First-principles data

(0001)-oriented wurtzite-type Al0.67Sc0.33N between Ru(0001) electrodes at zero bias, 8 cation planes thick, ordered alloy with zigzag chains of the rarer cation, hcp Ru strained to fit the film, abrupt single-domain model, with 1 N added for each outermost cation at its top interface, polarized toward the top interface, at the interface that the polarization points toward; r²SCAN+rVV10 (remark: not checked against measurements); number of contacts per unit area between film N and electrode Ru atoms: 32.6 per nm²; shortest contact distance between film N and electrode Ru atoms: 1.93 Å; ⟨d⟩ of N(film)–Ru(electrode) contacts: 2.01 Å; number of contacts per unit area between film Sc and electrode Ru atoms: 6.0 per nm²; shortest contact distance between film Sc and electrode Ru atoms: 3.35 Å; ⟨d⟩ of Sc(film)–Ru(electrode) contacts: 3.51 Å